Calculated properties

Crystal; Space group; System; Functional; Remark; Result
BN; #216; carbon replacing boron (C(B)), in the q = +1 charge state; DFT (PBEsol); -; "distance between C and its 4 nearest N neighbours 1.50 Å; stretching force constant between carbon and each of its 4 nearest nitrogen atoms 8.6 eV/Å²"
wurtzite AlN; P63mc; interstitial C, charge -2; HSE06 hybrid DFT; from a small supercell, whose images affect the defect strongly; "nearest-neighbor C–N distance 1.52 Å; C–N stretching force constant for the nearest N atom 21.4 eV/Å²; nearest-neighbor C–Al distance 1.80 Å; C–Al stretching force constant for the nearest Al atom 22.0 eV/Å²; distance from C to each of its 2nd to 3rd closest Al neighbors 1.90 Å; bond-stretching force constant between carbon and each of its 2nd to 3rd closest aluminum atoms 12.0 eV/Å²"